Simulation summary

| compound | space group | system | theory | mean screening shift of W 4f7/2 [eV] |
|---|---|---|---|---|
| WScC2 | P6_3/mmc, hexagonal | element: W | DFT-r2SCAN | -0.12 |